r2SCAN+rVV10 predicts that the reaction Y(tfac)* + Htfac(g) → Y(tfac)2* + H* (on O) (tfac = trifluoroacetylacetonate) at a top Y atom (originally bonded to 5 O) on bare (111) facet of bixbyite-structured Y2O3 (cell area 1.94 nm²) (remark: not checked against measurements; a state may be metastable) has a ligand uptake energy (negative = exothermic) of -2.22 eV. RPBE//r2SCAN+rVV10 predicts that the reaction Ti* + F* + Al(CH3)3(g) → Ti(CH3)* + AlF(CH3)2(g) at a top Ti atom (originally bonded to 4 O and 2 F) on fluorinated anatase TiO2(101), with 10.3 F per nm² (1.16 nm² cell) (remark: not checked against measurements; a state may be metastable) has a ligand uptake energy (negative = exothermic) of 0.04 eV. RPBE//r2SCAN+rVV10 gives the reaction Sn* + Hacac(g) → Sn(acac)* + H* (on O) at a top Sn atom (originally bonded to 5 O) on adsorbate-free rutile-type SnO2(110) (cell area 1.29 nm²) (remark: not checked against measurements; sensitive to the slab's thickness) a ligand uptake energy (negative = exothermic) of -1.09 eV. RPBE//r2SCAN+rVV10 gives the reaction CuBr* + PMe3(g) → CuBr(PMe3)* at the added Cu atom (originally bonded to 3 Cu) on Cu(111) with one atom added on the surface (cell area 1.37 nm²) (remark: not checked against measurements) a ligand uptake energy (negative = exothermic) of -0.94 eV. rev-vdW-DF2//r2SCAN+rVV10 predicts that the reaction Zr(OCH3)* + F* + CH3OH(g) → Zr(OCH3)2* + HF(g) at a top Zr atom (originally bonded to 6 F) on ZrF4(-111) in the β phase (cell area 1.80 nm²) (remark: not checked against measurements) has a ligand uptake energy (negative = exothermic) of 0.30 eV. HSE06-D3(BJ)//r2SCAN+rVV10 predicts that the reaction HfBr3* + F* + SiBr4(g) → HfBr4* + SiFBr3(g) at a top Hf atom (originally bonded to already come out onto the surface, 6.3 Å from its site, and has 6 F) on HfO2(-111) (monoclinic, fluorinated surface, 18.3 F/nm²) (rebuilt surface structure, A_cell = 1.31 nm²) (remark: not checked against measurements; a state may be metastable; the surface has many rebuilt forms, and lower ones may exist; the surface is metastable, as it has a lower form) has a ligand uptake energy (negative = exothermic) of -0.07 eV. ωB97M-V//r2SCAN+rVV10 gives the reaction Al(acac)2* + F* + Sn(acac)2(g) → Al(acac)3* + SnF(acac)(g) at a top Al atom (originally bonded to 3 F and 3 O) on surface-fluorinated α-Al2O3(0001), 10.2 F nm⁻² (rebuilt surface structure, A_cell = 1.37 nm²) (remark: not checked against measurements; a state may be metastable; crowded by its periodic images; the starting site has a lower form; the surface has many rebuilt forms, and lower ones may exist) a ligand uptake energy (negative = exothermic) of -0.21 eV. ωB97M-V//r2SCAN+rVV10 predicts that the reaction Hf(NH3)* + NH3(g) → Hf(NH3)2* at a top Hf atom (originally bonded to 6 F) on HfF4(100) facet (cell area 1.52 nm²) (remark: not checked against measurements) has a ligand uptake energy (negative = exothermic) of -1.17 eV. ωB97M-V//r2SCAN+rVV10 predicts that the reaction La(CH3COO)2* + F* + CH3COOH(g) → La(CH3COO)3* + HF(g) at a top La atom (originally bonded to 9 F) on LaF3(0001) facet (cell area 1.33 nm²) (remark: not checked against measurements) has a ligand uptake energy (negative = exothermic) of -0.19 eV. HSE06-D3(BJ)//r2SCAN+rVV10 predicts that the reaction Al(C2H5)2* + F* + Zn(C2H5)2(g) → Al(C2H5)3* + ZnF(C2H5)(g) at a top Al atom (originally bonded to 4 F and 2 O) on glassy AlOF (rebuilt surface structure, A_cell = 1.39 nm²) (remark: not checked against measurements; a state may be metastable; one site of one small amorphous model) has a ligand uptake energy (negative = exothermic) of 3.05 eV. rev-vdW-DF2//r2SCAN+rVV10 predicts that the reaction InH* + F* + H2(g) → InH2* + HF(g) at a top In atom (originally bonded to 6 F) on InF3(01-12) facet (cell area 1.17 nm²) (remark: not checked against measurements; a state may be metastable) has a ligand uptake energy (negative = exothermic) of 0.70 eV. HSE06-D3(BJ)//r2SCAN+rVV10 predicts that the reaction Ca(acac)* + Hacac(g) → Ca(acac)2* + H* (on O) at a top Ca atom (originally bonded to 5 O) on bare CaO(100) (1.37 nm² cell) (remark: not checked against measurements) has a ligand uptake energy (negative = exothermic) of -2.21 eV. ωB97M-V//r2SCAN+rVV10 gives the reaction In* + F* + Zn(C2H5)2(g) → In(C2H5)* + ZnF(C2H5)(g) at a top In atom (originally bonded to 3 O and 3 F) on fluorinated bixbyite In2O3(111), with 3.4 F per nm² (1.78 nm² cell) (remark: not checked against measurements; a state may be metastable) a ligand uptake energy (negative = exothermic) of 0.74 eV. rev-vdW-DF2//r2SCAN+rVV10 gives the reaction Sc(Me2amd)2* + F* + H(Me2amd)(g) → Sc(Me2amd)3* + HF(g) (Me2amd = N,N'-dimethylacetamidinate) at a top Sc atom (originally bonded to 5 F) on ScF3(100) at its fivefold site (1.62 nm² cell) (remark: not checked against measurements; a state may be metastable; crowded by its periodic images; includes a rearrangement of the surface) a ligand uptake energy (negative = exothermic) of 0.94 eV. rev-vdW-DF2//r2SCAN+rVV10 gives the reaction Hf(OiPr)* + iPrOH(g) → Hf(OiPr)2* + H* (on O) at a top Hf atom (originally bonded to 6 O) on bare monoclinic HfO2(-111) (1.31 nm² cell) (remark: not checked against measurements) a ligand uptake energy (negative = exothermic) of -1.48 eV. ωB97M-V//r2SCAN+rVV10 predicts that the reaction La* + Cl* + HI(g) → LaI* + HCl(g) at a top La atom (originally bonded to 8 Cl) on LaCl3(10-10) facet (cell area 1.96 nm²) (remark: not checked against measurements) has a ligand uptake energy (negative = exothermic) of -0.06 eV. RPBE//r2SCAN+rVV10 gives the reaction GaCl3(CO)* + CO(g) → GaCl3(CO)2* at a top Ga atom (originally bonded to 3 O) on bare β-Ga2O3(010) (1.37 nm² cell) (remark: not checked against measurements; a state may be metastable; the surface is metastable, as it has a lower form) a ligand uptake energy (negative = exothermic) of 0.15 eV. HSE06-D3(BJ)//r2SCAN+rVV10 gives the reaction AlBr2* + F* + HBr(g) → AlBr3* + HF(g) at a top Al atom (originally bonded to 5 F) on (01-12) surface of α-AlF3 at its pentacoordinate site (cell area 1.92 nm²) (remark: not checked against measurements; a state may be metastable) a ligand uptake energy (negative = exothermic) of 1.49 eV. RPBE//r2SCAN+rVV10 gives the reaction Ni(NH3)* + NH3(g) → Ni(NH3)2* at a top Ni atom (originally bonded to 5 Cl) on NiCl2(10-14) facet (cell area 1.44 nm²) (remark: not checked against measurements) a ligand uptake energy (negative = exothermic) of -0.21 eV. rev-vdW-DF2//r2SCAN+rVV10 predicts that the reaction Hf(CO)* + CO(g) → Hf(CO)2* at a top Hf atom (originally bonded to 6 F) on glassy HfF4 (cell area 1.39 nm²) (remark: not checked against measurements; a state may be metastable; one site of one small amorphous model) has a ligand uptake energy (negative = exothermic) of 0.01 eV. ωB97M-V//r2SCAN+rVV10 gives the reaction Sn(hfac)* + F* + Hhfac(g) → Sn(hfac)2* + HF(g) at a top Sn atom (originally bonded to 6 F) on SnF4(001) facet (cell area 1.65 nm²) (remark: not checked against measurements) a ligand uptake energy (negative = exothermic) of 0.32 eV. r2SCAN+rVV10 predicts that the reaction Zn* + N2H4(g) → Zn(N2H4)* at a top Zn atom (originally bonded to 4 F and 1 O) on (10-10) surface of fluorinated wurtzite-type ZnO, 11.9 F atoms/nm² (cell area 1.34 nm²) (remark: not checked against measurements; the surface is metastable, as it has a lower form) has a ligand uptake energy (negative = exothermic) of -1.55 eV. r2SCAN+rVV10 predicts that the reaction Ga* + F* + HCl(g) → GaCl* + HF(g) at the added Ga atom (originally bonded to 6 F) on GaF3(01-12) plus one GaF3 unit (cell area 2.01 nm²) (remark: not checked against measurements) has a ligand uptake energy (negative = exothermic) of -0.31 eV. ωB97M-V//r2SCAN+rVV10 gives the reaction Y* + pyridine(g) → Y(py)* (py = pyridine) at a top Y atom (originally bonded to 8 F) on YF3(010) facet (cell area 1.66 nm²) (remark: not checked against measurements) a ligand uptake energy (negative = exothermic) of -1.15 eV. r2SCAN+rVV10 predicts that the reaction Zn* + F* + Zn(C2H5)2(g) → Zn(C2H5)* + ZnF(C2H5)(g) at a top Zn atom (originally bonded to 5 F) on ZnF2(110) facet (cell area 1.65 nm²) (remark: not checked against measurements; a state may be metastable) has a ligand uptake energy (negative = exothermic) of 0.82 eV. r2SCAN+rVV10 predicts that the reaction MgBr* + F* + HBr(g) → MgBr2* + HF(g) at a top Mg atom (originally bonded to 5 F) on MgF2(110) facet (cell area 1.58 nm²) (remark: not checked against measurements; a state may be metastable) has a ligand uptake energy (negative = exothermic) of 0.32 eV. rev-vdW-DF2//r2SCAN+rVV10 gives the reaction Pb* + F* + Sn(acac)2(g) → Pb(acac)* + SnF(acac)(g) at a top Pb atom (originally bonded to 7 F) on PbF2(111) in the β phase (cell area 1.35 nm²) (remark: not checked against measurements) a ligand uptake energy (negative = exothermic) of 0.19 eV.